Computed values

We ran LAK ΔSCF on r²SCAN geometries on an O atom (of a hydroxyl; neighbours Zn at 2.06 Å (which has 4 O), Zn at 2.09 Å (4 O), In at 2.27 Å (4 O); H at 0.987 Å; 0.99 Å from the defect) at an O vacancy holding two H (charge +2; as one H on metal and a hydroxyl; the missing O was bonded to 2 In, 1 Ga and 1 Zn; nearest metals In at 2.2 Å, Zn at 2.2 Å, In at 2.3 Å, Ga at 2.3 Å and In at 3.4 Å) in amorphous mixed oxide of indium, gallium and zinc in the atomic proportions 5:1:3 (remark: a learned potential made the glass; without the cell's charged background, about 0.2 eV higher per unit of positive charge) and found that its core-level O 1s binding-energy shift (relative to its element's mean in the defect-free film) is 1.75 eV.